Simulation summary

Task: estimate the PBEsol result for rhombohedral Ba<sub>3</sub>In<sub>4</sub>O<sub>9</sub> (R32).
Answer: atomic volume 15.3 A^3/atom

Q: What does HSE06 give for tetragonal KAgC<sub>2</sub> (P4/mmm) (-2.25% biaxial strain in the (110) plane)?
A: The atomic volume is 23.8 A^3/atom.

Q: What does PBEsol give for tetragonal LiCdPTe<sub>4</sub> (I-4)?
A: The atomic volume is 32.3 A^3/atom.

Q: What does PBEsol give for cubic FrCsAgTlCl<sub>6</sub> (F-43m)?
A: The atomic volume is 28.9 A^3/atom.